Simulation summary

Q: What does optB88-vdW//rev-vdW-DF2 give for the reaction Ru(EtCp)(dmpd)* → Ru(CH3C(CH)CHC(CH2)CH3)(EtCp)* + H* on Ru(10-15) precovered with 5.9 O per nm² (1.69 nm² cell, dmpd: 2,4-dimethylpentadienyl) (remark: the same calculation in rev-vdW-DF2 missed its lab check on clean surfaces' barriers; the layer rearranges into a higher form than its reference, and a lower one may exist; the search may have missed a lower arrangement of the layer)?
A: The barrier height from the adsorbed reactant to the transition state is 0.55 eV, the ETS − E(gas-phase reactant) is -2.81 eV and the transition-state energy relative to that on the clean surface, both referenced to the gas phase is 0.98 eV.

Task: estimate the rev-vdW-DF2 result for the reaction Ir(C2H4)2(acac)* → Ir(CH3C(O)CC(CH3)O)(C2H4)2* + H* on Ir(211) precovered with 2.2 B per nm² (1.82 nm² cell, acac: acetylacetonate) (remark: this method missed its lab check on clean surfaces' barriers; it may split as it lands).
Answer: barrier height from the adsorbed reactant to the transition state 0.53 eV